Simulation summary

Compound	Space group	Case	Theory	Remark	Result
isolated W adatom on Cu(111) covered with 0.25 ML of S	-	-	PBEsol	not checked against measurements; the added element's arrangement is assumed	lowest hopping diffusion barrier 1.808 eV
cubic ZrN	Fm-3m, cubic	suspended (111)-oriented film, 1.19 nm in thickness,, 9 atomic layers thick, Zr-terminated top and bottom, current in the [10-1] direction at 300 K	RPBE on rescaled r2SCAN geometries	not checked against measurements	Sharvin conductance per unit width 8.58 G₀/nm; ballistic conductance per unit area 0.555 ×10¹⁵ S/m²; conductance per unit cross section relative to bulk in the ballistic limit 0.498; relative conductivity σ/σ_bulk (constant-τ approximation, same τ for both) 0.196; majority-spin fraction of the ballistic conductance 40 %
amorphous form of In2O3	-	O atom (of a hydroxyl; neighbours In at 2.10 Å (which has 4 O), In at 2.13 Å (5 O); H at 0.983 Å; 0.98 Å from the defect) at interstitial H (charge +1; as a hydroxyl; nearest metals In at 2.7 Å, In at 2.8 Å, In at 3.1 Å, In at 3.2 Å and In at 3.2 Å)	HSE06 ΔSCF on r2SCAN geometries	a learned potential made the glass; includes a lasting rearrangement of the glass; without the cell's charged background, about 0.2 eV higher per unit of positive charge	O 1s core-level binding energy shift relative to the O average in the defect-free film 1.92 eV
α-Ga2O3	R-3c, rhombohedral	C substituting for O (C_O), q = +4, C relaxed off-site to a vacancy–interstitial-like geometry, no electron–phonon scattering, defect density 1e20 cm⁻³	r2SCAN + T-matrix and Boltzmann transport	this method missed its lab check on dopants that give free carriers; the defect's scattering is probably a little low	300 K lattice thermal conductivity k⊥c 9.60 W/m-K; κL ∥ c at 300 K 10.7 W/m-K
the reaction Mo(acac)3(g) + 3/2 SiH(CH3)3(g) → Mo(s) + 3 CH3CHCHC(CH3)O(g) + 3/2 SiH2(CH3)2(g) + 3/2 CO2(g)	-	acac: acetylacetonate	rev-vdW-DF2	this method missed its lab check, putting depositions too far uphill	E_elec(products) − E_elec(reactants) 3.31 eV; ΔrG at 200 °C, pi = 1 bar for every gas 0.19 eV; ΔrG at 300 °C, pi = 1 bar for every gas -0.40 eV; ΔrG at 400 °C, pi = 1 bar for every gas -0.99 eV
Si(001)-(2×1):H surface, apart from the reacting sites	-	reaction SiH2CH3* + H* → SiH2* + CH4(g) (elimination from an adsorbed fragment; the group's CH3 leaves with the other site's H) at neighbouring atoms of two dimers in one row (Si-SiH2CH3 and Si-H), surface supercell of 2.36 nm²	ωB97M-V//r2SCAN+rVV10	not checked against measurements	energy of reaction to the separated products, best of the sites examined 1.16 eV
AlCp adsorbed on Al-terminated θ-CuAl2(001) precovered with 10.9 Al per nm²	-	1.46 nm² cell	RPBE//rev-vdW-DF2	the same calculation in rev-vdW-DF2 missed its lab check on clean surfaces; it binds differently on the clean surface	change in adsorbate binding energy from the clean surface (positive = weakened, negative = strengthened) -0.23 eV
neutral He atom interacting with a neutral Ti atom in vacuum	-	lowest potential curve found, separated-atom asymptote set to zero	scalar-relativistic ωB97M-V	not checked against measurements	pair interaction energy at an interatomic distance of 1.2 Å 5.873 eV; pair interaction energy at an interatomic distance of 1.3 Å 3.852 eV; pair interaction energy at an interatomic distance of 1.4 Å 2.586 eV; pair interaction energy at an interatomic distance of 1.5 Å 1.809 eV; pair interaction energy at an interatomic distance of 1.6 Å 1.339 eV; pair interaction energy at an interatomic distance of 1.8 Å 0.882 eV